Computed values

Sc3SiSe2 (C2/c), neutral H interstitial, 36-atom cell, from the pure elements | LDA (remark: doubtful: it includes the strain energy of another functional's geometry) | ΔEf -0.03 eV
IrZrY (P31m, no. 157), point defect Ir_i⁰, 27-atom cell, chemical potentials of the pure elements | PET-OMAD-S (machine-learned potential) | ΔEf 1.08 eV